Calculated properties

Cl8 Cs1 Na1 V2 (space group R-3)
functional: HSE
computed minimum vertical gap between the valence and conduction bands: 3.54 eV

Ag1 Ca2 O8 Rh3 (space group R3m)
functional: HSE
computed minimum vertical gap between the valence and conduction bands: 0.84 eV

Ga1 O6 Rh1 Ta1 (space group P4$_2$nm)
functional: HSE
computed minimum vertical gap between the valence and conduction bands: 1.74 eV

C$_{15}$H$_{11}$F$_2$NO (space group P-1)
functional: HSE
computed minimum vertical gap between the valence and conduction bands: 3.30 eV
computed E$_{gap}$ with SO coupling: 3.27 eV